{"compound": "La4Ni8AgPdSb6", "space_group": "I-42m", "method": "r2SCAN", "volumetric mass density [g/cm3]": 8.357, "mean NN distance [Å]": 2.672, "lattice constant a [Å]": 6.222, "c lattice constant [Å]": 20.23, "⟨d⟩ from the Pd site to its 4 NNs [Å]": 2.515}
{"compound": "La2LiAuIn4", "space_group": "Amm2", "method": "r2SCAN", "volumetric mass density [g/cm3]": 7.805, "mean NN distance [Å]": 3.006, "lattice constant a [Å]": 7.348, "b lattice parameter [Å]": 4.868, "c lattice constant [Å]": 11.19, "⟨d⟩ from the La site to its 13 NNs [Å]": 3.477}
{"compound": "Mg3Y2Lu2Co2", "space_group": "C2/m", "system": "C2/m ordering, 42% unlike pairs", "method": "r2SCAN", "volumetric mass density [g/cm3]": 5.750, "mean NN distance [Å]": 2.728, "lattice constant a [Å]": 16.22, "b lattice parameter [Å]": 7.341, "c lattice constant [Å]": 7.424, "conventional unit-cell parameter β [°]": 110.1}
{"compound": "Ti2TaNi", "space_group": "Ama2", "method": "r2SCAN", "volumetric mass density [g/cm3]": 9.096, "mean NN distance [Å]": 2.550, "lattice constant a [Å]": 4.936, "b lattice parameter [Å]": 7.056, "c lattice constant [Å]": 7.032, "⟨d⟩ from the Ni site to its 12 NNs [Å]": 2.776}
{"compound": "Co2Ir", "space_group": "I4/mcm", "method": "PBEsol", "volumetric mass density [g/cm3]": 13.20, "mean NN distance [Å]": 2.301, "lattice constant a [Å]": 5.622, "c lattice constant [Å]": 4.936, "⟨d⟩ from the Ir site to its 10 NNs [Å]": 2.493}
{"compound": "Ni3Pt2Ga", "space_group": "Cmmm", "method": "r2SCAN", "volumetric mass density [g/cm3]": 13.94, "mean NN distance [Å]": 2.575, "lattice constant a [Å]": 3.738, "b lattice parameter [Å]": 11.13, "c lattice constant [Å]": 3.642, "⟨d⟩ from the Pt site to its 12 NNs [Å]": 2.622}
{"compound": "Ti5Mo4Fe", "space_group": "P4/mmm", "method": "PBEsol", "volumetric mass density [g/cm3]": 7.644, "mean NN distance [Å]": 2.662, "lattice constant a [Å]": 3.071, "c lattice constant [Å]": 15.64, "average Ti-site bond length (first coordination sphere) [Å]": 2.764}
{"compound": "CsCl-type CuSc", "method": "PBEsol", "volumetric mass density [g/cm3]": 5.438, "mean NN distance [Å]": 2.782, "lattice constant a [Å]": 3.212, "⟨d⟩ from the Sc site to its 8 NNs [Å]": 2.782, "experiment": "a = 3.256 Å (CsCl type, 298 K)"}